Simulation summary

When a Sn2BiSbTe5(010) slab (Cm) (6.2 Å thick) is calculated with r²SCAN, the ionisation energy is 4.6 eV.

We ran TPSS on a nanosheet of HRhS2 (Pmn21) (N = 2 layers) and found that its ionisation energy is 5.4 eV.